DFT results

With DFT (r2SCAN), we obtain for AlBO3 in C2/m a magnetic moment of 0.00 μB per atom.

Calculations on Cs<sub>4</sub>Mo<sub>2</sub>O<sub>7</sub>(O<sub>2</sub>) in Cm with r²SCAN+U yield a magnetic moment of 0.00 μB per atom.